First-principles data

Zn2CdMg2O5 in I-4m2, #119
functional: LMBJ
electron band mass: 0.45 m_0

C3H6N8 in P-1, #2
functional: HSE06+D3(BJ)
electron band mass: 3.78 m_0

ordered Sc0.5Ga0.5N in Cm, #8, on the lattice of ScAlN2
functional: DFT (PBEsol)
remark: doubtful
electron band mass: 0.24 m_0

MgHg2Zn3Te6 in P3m1
functional: GLLB-SC
electron band mass: 0.06 m_0

SiH3Br (bromosilane) in Cmc21, #36
functional: PBEsol+D3(BJ)
electron band mass: 0.51 m_0

hexagonal LiO in P63/mmc, -1.5% biaxial strain in the (10-10) plane
functional: DFT (PBEsol)
remark: doubtful: two programs disagree under PBEsol
electron band mass: 0.96 m_0

InSbSSe2 in P3m1, #156
functional: optB88-vdW
electron band mass: 0.17 m_0

Y3GaO6 in Cmc21, +2.4% uniaxial strain along [100], other dimensions held
functional: DFT (PBEsol)
electron band mass: 0.45 m_0

Cu2Rb2Cs2PAs in Pm, #6
functional: DFT-LDA
remark: doubtful
electron band mass: 0.25 m_0

HfBaS4 in C2/c, #15
functional: hybrid DFT (HSE06)
remark: doubtful: two programs disagree under PBEsol
electron band mass: 1.81 m_0

Al3In3P2As4 in P3m1, #156
functional: vdW-DF3-opt1
electron band mass: 0.05 m_0

CsGeBiI6 in P-31c, #163
functional: DFT (PBEsol)
electron band mass: 0.53 m_0